Simulation summary

When O hopping along Si¹⁺-O-Si³⁺ at a Si(111)/SiO2 interface, model E (across 33: Si-O-Si 142°) is calculated with PET-MAD (a learned potential), the energy after the jump minus energy before is 0.000122 eV and the migration barrier is 0.692 eV. We ran PET-MAD (a learned potential) on the B jump across Si(II)-O-Si(IV) bridge no. 20 (bond angle 149°) in model B of the SiO<sub>2</sub>/Si(001) interface and found that its energy after the jump minus energy before is 0.123 eV and its migration barrier is 0.896 eV. We ran r2SCAN (CP2K, on a learned potential's structure) on P hopping along Si⁰-Si²⁺-O at a Si(111)/SiO2 interface, model A (entry 60: Si-Si 2.39 Å, Si-O-Si 147°) at -3.1% strain and found that its energy after the jump minus energy before is 1.89 eV and its migration barrier is 1.89 eV. When Si hopping along O-Si⁴⁺-O at a Si(001)/SiO2 interface, model A (around 1: Si-O-Si 118° and 132°) is calculated with PET-MAD (a learned potential), the energy after the jump minus energy before is -0.995 eV and the migration barrier is 0.214 eV. When germanium diffusion via Si⁰–Si²⁺–O at the +0.6% strained Si(001)/SiO<sub>2</sub> interface (model A, entry 3, d(Si–Si) = 2.40 Å, ∠Si–O–Si = 126°) is calculated with r2SCAN (VASP, on a learned potential's structure, mesh: 2, spin orbit: False), the energy after the jump minus energy before is -0.132 eV and the migration barrier is 0.774 eV. We ran HSE06 on S hopping along Si⁰-Si¹⁺-O at a Si(110)/SiO2 interface, model D (entry 57: Si-Si 2.41 Å, Si-O-Si 152°) at +3.0% strain and found that its energy after the jump minus energy before is 2.89 eV and its migration barrier is 3.67 eV.